Computed values

DFT-r2SCAN predicts that NbAlN [P4/nmm] (remark: doubtful: the cell is unstable against strain in DFT) has a G_H of 106.9 GPa, a Young's modulus E in the Hill approximation of 270.3 GPa, a stiffness matrix element C11 of 349.8 GPa, a stiffness matrix element C12 of 212.4 GPa, a stiffness matrix element C13 of 136.8 GPa and a stiffness matrix element C33 of 190.9 GPa.

DFT-HSE06 gives Mo₆C₅ [C2/m] (same cell size and shape as Nb₆C₅) a computed electronic band gap of 0.00 eV.